DFT results

Q: What does DFT (LDA) give for a (001)-oriented surface of tetragonal zirconium titanate in I41/a (10.4-Å-thick slab)?
A: The ionization energy is 7.44 eV.

Q: What does PBE+D3(BJ) give for a freestanding sheet of monoclinic PtS4Sn in C2/m (2L)?
A: The ionization energy is 6.15 eV.

Q: What does DFT (LDA) give for a (001) film of TiO2 (about 9 Å thick, with S for the outermost O)?
A: The ionization energy is 6.23 eV.

Task: estimate the DFT-PBEsol result for the (11-20) surface of Zn2SSe in P3m1 (7.8 Å film).
Answer: ionization energy 6.01 eV

Q: What does PBE+D3(BJ) give for a freestanding sheet of trigonal AsBrZr in P3m1 (3L) (remark: doubtful)?
A: The ionization energy is 3.95 eV.

Task: estimate the DFT-PBE result for a (010)-oriented surface of monoclinic Ba3Cd2Sb4 in C2/m (4.9-Å-thick slab).
Answer: ionization energy 3.27 eV

Q: What does rSCAN give for a freestanding sheet of Al2SeTe (remark: doubtful)?
A: The ionization energy is 5.45 eV.

Task: estimate the DFT-PBEsol result for the (10-10) surface of wurtzite AlAs in P63mc (6.9 Å film).
Answer: ionization energy 5.43 eV
Experimentally, AlAs (F-43m) has an ionisation energy of 6 eV.